DFT results

According to LDA, InLi$_{2}$Mg (space group Fm$\bar{3}$m, #225) has a c$_{44}$ of 47.53 GPa and a Poisson's ratio ν$_{H}$ in the Hill approximation of 0.217. At the SevenNet-0 (machine-learned potential) level, CsCl-type ruthenium monoaluminide (+2.4% biaxial strain in (001), no Poisson relaxation) shows a strain-induced change in total energy of 16.90 meV per atom and a mean in-plane stress (negative in compression) of 7.851 GPa. According to LDA, platinum dialuminide (PtAl$_{2}$) (space group P$\bar{3}$m1, #164) has a theoretical E$_{gap}$ of 0.00 eV. In experiments on PtAl2 (Fm-3m), the band gap is 0 eV (a metal, no gap). At the HSE06@PBE level, PbCdSe2 (space group R-3m) shows a theoretical E$_{gap}$ of 0.78 eV. At the PBEsol level, HgMgSe$_{2}$ (space group R3m, #160) shows a B$_{0}$ of 49 GPa. At the HSE06 level, c-boron nitride (at a pressure of 4 GPa) shows a theoretical E$_{gap}$ of 5.97 eV. As measured, BN (cubic, F-43m) at ambient pressure has a band gap of 6.17 eV (single crystal, indirect, estimated from luminescence, cathodoluminescence). At the PBE level, O$_{4}$SiSn (space group Cmmm, #65) shows an average electron effective mass of 0.25 m_0. At the revPBE level, AlB2-type scandium diboride shows an average DOS within approximately ±0.2 eV of the Fermi level of 0.302 states/eV per atom and an average v$_{F}$ of 6.040 10⁵ m/s. According to PBEsol, Ta3AlC (space group Pm-3m) has an average DOS within approximately ±0.2 eV of the Fermi level of 1.307 states/eV per atom, a G$_{Hill}$ of 17.04 GPa, an E$_{Hill}$ of 49.85 GPa, a c$_{11}$ of 255.4 GPa, a c$_{12}$ of 203.0 GPa and a c$_{44}$ of 12.68 GPa. According to PBEsol, Ti$_{2}$W$_{3}$ (space group I4/mmm, #139) has an average volume per atom of 15.8 A^3/atom. At the r²SCAN level, AgFe (space group P4/mmm, #123) shows a theoretical E$_{gap}$ of 0.00 eV. According to PBEsol, zinc monoselenide (ZnSe) (ε = +2% along [001], all other strain components zero) has a directionally averaged hole effective mass (harmonic mean) of 0.209 m_0, a strain-induced change in total energy of 2.182 meV per atom and a σ (uniaxial, tension positive) of 1.736 GPa. As measured, unstrained ZnSe (F-43m) has a hole mass of 0.6 m_e (density-of-states). At the PBEsol+D3 level, Al$_{2}$AsInP$_{2}$ (space group I$\bar{4}$m2, #119) (ε$_{biax}$ = +1.5% in the (001) plane) shows a strain-induced change in total energy of 3.254 meV per atom and a mean in-plane stress (negative in compression) of 1.493 GPa. According to PET-OMAD-S (machine-learned potential), CdMgSe$_{2}$ (space group P3m1, #156) (remark: without LO-TO splitting) has a highest phonon wavenumber at q = 0 (without LO–TO splitting) of 267 cm-1. According to r²SCAN, Pb2SnS3 (space group P-3m1) (remark: doubtful: so small a gap may close between the k-points) has a theoretical E$_{gap}$ of 0.07 eV. At the PBEsol level, face-centered cubic metallic lithium shows a D$_{calc}$ of 0.575 g/cc, an average nearest-neighbour interatomic distance of 3.049 Å, a unit-cell edge length a of 4.311 Å and a closest interatomic contact involving lithium of 3.049 Å. Experiment gives it a density of 0.5445 g/cm³ (ccp, 78 K) and a = 4.388 Å (γ, fcc, cold worked, below -201 C).